Calculated properties

MnIr4 (I4/m), (110) surface, 12.7 Å film / HISS (remark: not the ground state) / WF: 5.08 eV
NiV₂S₄(010) surface (C2/m, no. 12), film thickness 7.9 Å / r²SCAN / theoretical Eg: 0.00 eV
Fe₂Pt₂Ni₃ (I4/mmm, no. 139) / r2SCAN-L / average DOS within approximately ±0.4 eV of the Fermi level: 1.103 states/eV per atom / spin polarisation in the vicinity of the Fermi level: -57.87 % / highest spin moment of any atom: 2.874 Bohr magnetons
Hf₄C₂SbTe (P6̄m2, no. 187), nitrogen-on-carbon substitution, 1 out of 8 / GGA-PBEsol / average DOS within approximately ±0.4 eV of the Fermi level: 0.342 states/eV per atom